According to transition-state theory on rev-vdW-DF2//r2SCAN+rVV10 (no better than guessing on published processes), the initial uptake of SnCl4 with no inhibitor on Si(100)-(2×1) with H-Si-Si-H dimers versus OH-terminated amorphous SiO2 (4.1 groups/nm²) (partial pressure of the precursor: 10 Pa) (remark: this method missed its lab check on sticking probabilities; first steps on ideal surfaces, not a film's selectivity; one patch of a glass that a learned potential made; the limits are for a further step that takes 1 s or no time; the slab has a lower form; this approach missed its lab check on selectivity; uptake on H-terminated Si may be too low; uptake on SiO2 may be too low) has a log10 relative uptake rate (H-terminated Si vs. SiO2, 250 °C, lower limit) of -6.4, a log10 relative uptake rate (H-terminated Si vs. SiO2, 400 °C, lower limit) of -5.2, a log10 relative uptake rate (H-terminated Si vs. SiO2, 550 °C, lower limit) of -6.4, an upper-bound log10 relative uptake rate on H-passivated Si with respect to SiO2 at 250 °C of -4.1, an upper-bound log10 relative uptake rate on H-passivated Si with respect to SiO2 at 400 °C of -3.0 and an upper-bound log10 relative uptake rate on H-passivated Si with respect to SiO2 at 550 °C of -2.3.